Calculated properties

r2SCAN predicts that orthorhombic Zr6AgC4 (Cmcm) has a Zr-4d N(EF) per eV per Zr atom of 0.52, an Ag-4d N(EF) per eV per Ag atom of 0.098 and a C-2p N(EF) per eV per C atom of 0.094.
r2SCAN predicts that orthorhombic sodium perchlorate has a second-order elastic constant C11 of 53.6 GPa, a second-order elastic constant C12 of 15.9 GPa, a second-order elastic constant C13 of 4.3 GPa, a second-order elastic constant C22 of 47.8 GPa, a second-order elastic constant C23 of 14.6 GPa and a second-order elastic constant C33 of 63.4 GPa.
r2SCAN gives monoclinic Sc8Ga2Sn (C2/m) a Drude plasma frequency of 1.77 eV, an RMS Fermi velocity of 1.73 ×10⁵ m/s, an interconnect figure of merit ρλ of 29.6 ×10⁻¹⁶ Ω m², a lowest Drude plasma frequency of 1.55 eV, a max. plasma freq. of 2.07 eV and a resistivity × MFP along the best axis of 21.8 ×10⁻¹⁶ Ω m².
r2SCAN+U predicts that monoclinic Li2Co(CO3)(SO4) (P21/m) has a formation energy of -1.80 eV atom⁻¹.
r2SCAN+U predicts that monoclinic KNi3(PO4)(P2O7) (P21/c) has a m*h,b of 9.6 m₀ and a mh* normal to the bc plane of 28 m₀.
r2SCAN gives tetragonal ZrPt7Ge2 (I4/mmm) a Ge 4p orbital occupancy per atom of 2.8 and a DOS-weighted average of E − EF over occupied Ge 4p states of -5.19 eV.
HSE06 predicts that tetragonal CaMg2SbN (P4/mmm) has a computed minimum direct energy gap of 0.68 eV, a computed band-gap energy (incl. SOC) of 0.48 eV and a computed minimum direct band gap with spin-orbit coupling of 0.48 eV.
r2SCAN+rVV10 predicts that orthorhombic YbGa2Se4 (Cccm) has a Re(ε) at 633 nm of 7.9 and an imaginary part of the dielectric function at 633 nm of 0.96.
r2SCAN+U shifted to the HSE06 gap predicts that trigonal PaNbVO6 (P-31c) has a long-wavelength limit of the optical refractive index n∞ of 2.52, an electronic part of the relative permittivity (εel) of 6.33, a 589 nm refractive index of 3.15, a birefringence in the long-wavelength limit of 0.190, a birefringence at a wavelength of 589 nm of 0.082 and a direct-transition absorption onset at α = 1 × 10⁴ cm⁻¹ of 2.11 eV.
r2SCAN shifted to the HSE06 gap gives orthorhombic Tl2CeF6 (Immm) a long-wavelength limit of the optical refractive index n∞ of 1.83, an electronic part of the relative permittivity (εel) of 3.37, a 589 nm refractive index of 1.94, a birefringence in the long-wavelength limit of 0.074, a birefringence at a wavelength of 589 nm of 0.112 and a direct-transition absorption onset at α = 1 × 10⁴ cm⁻¹ of 2.83 eV.
r2SCAN gives tetragonal Mn3As (I4mm) a Bader volume averaged over Mn sites of 12.5 Å³ and a Bader volume averaged over As sites of 19.5 Å³.
r2SCAN+rVV10 predicts that monoclinic C10H14ClNO3 (P21) has a m*h,b of 3.7 m₀ and a hole effective mass along [100] of 40 m₀.